Calculated properties

DFT-r2SCAN predicts that a Si dangling-bond center (•Si≡N3) with its Si replaced by B near the interface between SiO2 and the underlying Si3N4 (6.8 Å into the a-Si3N4 from interface 1) (remark: one site in one model; the same calculation in HSE06 missed its lab check) has a (0/-2) charge transition level above the a-Si3N4 VBM of 2.34 eV.